Calculated properties

an O vacancy in amorphous In-Ga oxide (In:Ga = 3:1), 180-atom sample no. 6; HSE06 (relaxed in HSE06) + transition-state theory with r²SCAN prefactors (remark: a learned potential made the glass; not checked against measurements; corrected for the glass's own relaxation); log10 of the defect diffusivity in cm²/s, charge +2, 100 °C -17.4
amorphous gallium zinc oxide (Ga:Zn = 1:1 in atomic ratio) with interstitial hydrogen, mean over samples; HSE06 + transition-state theory with r²SCAN prefactors (remark: a learned potential made the glass; the activation energy is too high, to judge by measurements); log10 of the defect diffusivity in cm²/s, charge +1, 100 °C -16.8; log10 of the defect diffusivity in cm²/s, charge +1, 200 °C -13.6
V_O in amorphous In-Ga-Zn-O (In:Ga:Zn = 1:1:4 at. ratio), 156-atom sample no. 4; r²SCAN + transition-state theory (remark: a learned potential made the glass; not checked against measurements; corrected for the glass's own relaxation); log₁₀(D / cm² s⁻¹) at 100 °C for E_F = E_CBM, including trapping at q = 0 -21.0; log₁₀(D / cm² s⁻¹) at 200 °C for E_F = E_CBM, including trapping at q = 0 -16.9; log₁₀(D / cm² s⁻¹) at 300 °C for E_F = E_CBM, including trapping at q = 0 -14.1; log₁₀(D / cm² s⁻¹) at 400 °C for E_F = E_CBM, including trapping at q = 0 -12.1
interstitial H in amorphous InGaZnO4 of low density (4.75 g/cm³), 168-atom sample no. 6; DD-PBE0 + transition-state theory with r²SCAN prefactors (remark: a learned potential made the glass; the activation energy is too high, to judge by measurements); log10 of the defect diffusivity in cm²/s, charge +1, 100 °C -21.2; log10 of the defect diffusivity in cm²/s, charge +1, 200 °C -17.2; log10 of the defect diffusivity in cm²/s, charge +1, 300 °C -14.5
amorphous indium silicon oxide (In:Si = 14:1 in atomic ratio) with interstitial hydrogen, mean over samples; r²SCAN + transition-state theory (remark: a learned potential made the glass; the activation energy is too high, to judge by measurements on In-Ga-Zn oxides); log10 of the defect diffusivity in cm²/s, charge +1, 100 °C -18.1; log10 of the defect diffusivity in cm²/s, charge +1, 200 °C -14.6; log10 of the defect diffusivity in cm²/s, charge +1, 300 °C -12.4; log10 of the defect diffusivity in cm²/s, charge +1, 400 °C -10.8
interstitial hydrogen in amorphous indium gallium tin oxide (In:Ga:Sn = 4:1:1), 155-atom sample no. 1; r²SCAN + transition-state theory (remark: a learned potential made the glass; the activation energy is too high, to judge by measurements on In-Ga-Zn oxides); log10 of the defect diffusivity in cm²/s, charge +1, 100 °C -18.9; log10 of the defect diffusivity in cm²/s, charge +1, 200 °C -15.3; log10 of the defect diffusivity in cm²/s, charge +1, 300 °C -13.0; log10 of the defect diffusivity in cm²/s, charge +1, 400 °C -11.4
interstitial hydrogen in amorphous indium tin zinc oxide (In:Sn:Zn = 3:1:2), 145-atom sample no. 6; r²SCAN + transition-state theory (remark: a learned potential made the glass; the activation energy is too high, to judge by measurements on In-Ga-Zn oxides); log10 of the defect diffusivity in cm²/s, charge +1, 100 °C -16.5; log10 of the defect diffusivity in cm²/s, charge +1, 200 °C -13.3; log10 of the defect diffusivity in cm²/s, charge +1, 300 °C -11.2; log10 of the defect diffusivity in cm²/s, charge +1, 400 °C -9.8
interstitial H in amorphous In-Ga-Zn oxide (In:Ga:Zn = 4:2:3), 168-atom sample no. 5; r²SCAN + transition-state theory (remark: a learned potential made the glass; the activation energy is too high, to judge by measurements); log10 of the defect diffusivity in cm²/s, charge +1, 100 °C -19.4